DFT results

With PET-OMat-S (machine-learned potential), we obtain for the (100) face of Sc2Pt2In (P4/mbm, no. 127) (11.3 Å film) a surface energy per unit area of 1.33 J/m^2.
Calculations on the (110) face of LaRhAl2 (Cmcm, no. 63) (11.8 Å film) with DFT-r2SCAN yield a surface energy per unit area of 1.44 J/m^2.
With SevenNet-l3i5 (machine-learned potential), we obtain for the (10-10) surface of In5Sn (R32) (9.9 Å film) a surface energy per unit area of 0.25 J/m^2.
With DFT-r2SCAN, we obtain for the (001) face of Zr2TaGe6 (C222, no. 21) (13.9 Å film) a surface energy per unit area of 1.57 J/m^2.
Calculations on the (11-20) face of TaMo2C (P63/mmc, no. 194) (4.5 Å film) with DFT-PBEsol yield a surface energy per unit area of 3.06 J/m^2.
Calculations on the (110) face of Ag5Ga4 (I4/mmm, no. 139) (14.0 Å film) with DFT-r2SCAN (remark: doubtful: the cells may differ in a second way, such as a distortion that only some of them made, so their differences needn't come from the stated change) yield a surface energy per unit area of 0.48 J/m^2.
Calculations on the (10-10) face of YPdZn (P-62m, no. 189) (6.2 Å film) with DFT-PBEsol yield a surface energy per unit area of 1.48 J/m^2.
With DFT-r2SCAN, we obtain for the (100) face of Ta2VSi2 (P4/mbm, no. 127) (12.9 Å film) a surface energy per unit area of 2.75 J/m^2.